Simulation summary

With r2SCAN, we obtain for hexagonal Ti4GeN2S in P-6m2 a free-carrier plasma energy without interband screening of 4.51 eV, a minimum unscreened plasma energy over polarizations of 2.79 eV, a lowest plasmon energy of 16.51 eV, a plasmonic figure of merit −ε′/ε″ at 633 nm of 0.20, a solar absorptance of an opaque sample of 40 % and a T_lum (film thickness 10 nm) of 26 %.

With r2SCAN, we obtain for cubic Zr2CoRu in Fm-3m a free-carrier plasma energy without interband screening of 4.26 eV, a lowest plasmon energy of 13.45 eV, a solar absorptance of an opaque sample of 47 %, a T_lum (film thickness 10 nm) of 22 % and an absorptive part ε_2 of the interband dielectric function averaged from 800 to 2500 nm of 23.

Calculations on tetragonal Mg2Ru2Sn in P4/mbm with r2SCAN yield a free-carrier plasma energy without interband screening of 3.00 eV, a minimum unscreened plasma energy over polarizations of 2.37 eV, a lowest plasmon energy of 15.10 eV, a solar absorptance of an opaque sample of 49 %, a T_lum (film thickness 10 nm) of 22 % and a width of the hyperbolic region of 0.00 eV.

With r2SCAN, we obtain for tetragonal Ca2CuZn7 in P-4m2 a free-carrier plasma energy without interband screening of 6.75 eV, a minimum unscreened plasma energy over polarizations of 5.71 eV, a lowest plasmon energy of 11.11 eV, a plasmonic figure of merit −ε′/ε″ at 633 nm of 2.2, a solar absorptance of an opaque sample of 19 % and a T_lum (film thickness 10 nm) of 38 %.

Calculations on cubic IrBe5 in F-43m with r2SCAN yield a free-carrier plasma energy without interband screening of 5.99 eV, a lowest plasmon energy of 1.94 eV, a width of the transparency window above the plasmon of 0.00 eV, a solar absorptance of an opaque sample of 44 %, a T_lum (film thickness 10 nm) of 59 % and an absorptive part ε_2 of the interband dielectric function averaged from 800 to 2500 nm of 17.

With r2SCAN, we obtain for hexagonal Hf6PdBi2 in P-62m a free-carrier plasma energy without interband screening of 3.35 eV, a minimum unscreened plasma energy over polarizations of 1.50 eV, a lowest plasmon energy of 17.59 eV, a plasmonic figure of merit −ε′/ε″ at 633 nm of 0.04, a solar absorptance of an opaque sample of 45 % and a T_lum (film thickness 10 nm) of 24 %.

With r2SCAN, we obtain for CsCl-type DyMg a free-carrier plasma energy without interband screening of 4.00 eV, a lowest plasmon energy of 11.82 eV, a plasmonic figure of merit −ε′/ε″ at 633 nm of 0.10, a solar absorptance of an opaque sample of 43 %, a T_lum (film thickness 10 nm) of 27 % and an absorptive part ε_2 of the interband dielectric function averaged from 800 to 2500 nm of 21.

With r2SCAN, we obtain for tetragonal Ca2ScPd4Sn3 in P-4m2 a free-carrier plasma energy without interband screening of 3.62 eV, a minimum unscreened plasma energy over polarizations of 2.35 eV, a lowest plasmon energy of 12.03 eV, a plasmonic figure of merit −ε′/ε″ at 633 nm of 0.49, a solar absorptance of an opaque sample of 40 % and a T_lum (film thickness 10 nm) of 43 %.

With r2SCAN, we obtain for rhombohedral La6NiRhIr2 in R3 a free-carrier plasma energy without interband screening of 2.29 eV, a lowest plasmon energy of 10.61 eV, a solar absorptance of an opaque sample of 47 %, a T_lum (film thickness 10 nm) of 27 %, a width of the hyperbolic region of 0.00 eV and an absorptive part ε_2 of the interband dielectric function averaged from 800 to 2500 nm of 33.

With r2SCAN, we obtain for rhombohedral BaAu2In in R-3m a free-carrier plasma energy without interband screening of 5.39 eV, a minimum unscreened plasma energy over polarizations of 2.53 eV, a lowest plasmon energy of 7.87 eV, a plasmonic figure of merit −ε′/ε″ at 633 nm of 0.76, a solar absorptance of an opaque sample of 39 % and a T_lum (film thickness 10 nm) of 51 %.

With r2SCAN, we obtain for orthorhombic LaCu2Ag in Cmcm a free-carrier plasma energy without interband screening of 3.83 eV, a minimum unscreened plasma energy over polarizations of 3.58 eV, a lowest plasmon energy of 11.00 eV, a plasmonic figure of merit −ε′/ε″ at 633 nm of 0.83, a solar absorptance of an opaque sample of 34 % and a T_lum (film thickness 10 nm) of 38 %.

Calculations on Ca4In3Ge in Pmm2 with r2SCAN yield a free-carrier plasma energy without interband screening of 3.37 eV, a minimum unscreened plasma energy over polarizations of 1.42 eV, a lowest plasmon energy of 11.46 eV, a solar absorptance of an opaque sample of 47 %, a T_lum (film thickness 10 nm) of 28 % and a width of the hyperbolic region of 0.73 eV.